DFT results

Cs2ThBr6 (Fm-3m) by r2SCAN → formation energy per atom -2.10 eV per atom
Ti2NiAl3 (Cmcm) by r2SCAN → formation energy per atom -0.54 eV per atom
Cs2SnGeI6 (I4/m) by r2SCAN+rVV10 → formation energy per atom -0.98 eV per atom
NaOH·H2O (P2) by r2SCAN+rVV10 → formation energy per atom -1.24 eV per atom [lab value: NaOH(H2O) (Pbca): formation enthalpy = -732.7 kJ/mol, or -1.266 eV/atom (298 K)]
TiW4C5 (R-3m) by r2SCAN → formation energy per atom -0.32 eV per atom
Na7LiGe4O12 (P2/m) by r2SCAN → formation energy per atom -1.92 eV per atom
Cs2C12(C2O4) (P-1) by r2SCAN+rVV10 → formation energy per atom -0.59 eV per atom
In6Ge2OsO8 (Fm-3m) by PBE → formation energy per atom -1.13 eV per atom
RbCdAs (P-6m2) by r2SCAN+rVV10 → formation energy per atom -0.50 eV per atom
KRuIrO6 (P312) by r2SCAN → formation energy per atom -1.10 eV per atom
LaCrOSe (P4/nmm) by r2SCAN → formation energy per atom -2.25 eV per atom
Fe4HfN5 (R3m) by r2SCAN → formation energy per atom -0.49 eV per atom
Ag2Hf3O7 (P63) by HSE06 → formation energy per atom -2.57 eV per atom
Na5Rh2OsO8 (C2/m) by r2SCAN → formation energy per atom -1.42 eV per atom
double perovskite Sr2MgReO6 by PBE → formation energy per atom -2.47 eV per atom
LaSbOSe2 (P21/m) by r2SCAN → formation energy per atom -1.87 eV per atom
YCo3B (Pm-3m) by r2SCAN → formation energy per atom -0.16 eV per atom
Li2Y3CuGe3 (R3m) by r2SCAN → formation energy per atom -0.74 eV per atom
La2MgPtGe2 (P3m1) by PBE → formation energy per atom -0.86 eV per atom
lithium metasilicate (Cc) by r2SCAN0 → formation energy per atom -2.75 eV per atom [lab value: Li2SiO3 (orthorhombic, Cmc21): formation enthalpy = -1649.5 kJ/mol (298.15 K)]
Na2FeTeO6 (P1) by r2SCAN+U → formation energy per atom -1.56 eV per atom
Li3Co5O8 (R-3m) by r2SCAN+U → formation energy per atom -1.55 eV per atom
Ni6Ga2C (Fm-3m) by r2SCAN+rVV10 → formation energy per atom -0.24 eV per atom
sodium lanthanum sulfide (R-3m) by HSEsol → formation energy per atom -2.05 eV per atom
Rh2VGa (Fm-3m) by PBE → formation energy per atom -0.48 eV per atom
K2NaGaAs2 (Ibam) by PBE → formation energy per atom -0.51 eV per atom
RbCoFeF7 (Pc) by r2SCAN+U → formation energy per atom -2.56 eV per atom
TiCr2AlC2 (P63/mmc) by r2SCAN → formation energy per atom -0.43 eV per atom
V2SbS4Cl3 (P3) by r2SCAN → formation energy per atom -1.00 eV per atom
BiMnVO5 (P-1) by PBEsol → formation energy per atom -1.84 eV per atom
indium monoselenide (I4/mmm) by r2SCAN → formation energy per atom -0.61 eV per atom [lab value: InSe (phase not stated): formation enthalpy = -118 kJ/mol (298.15 K)]
TlCuZrS3 (Cmcm) by HSE06 → formation energy per atom -1.15 eV per atom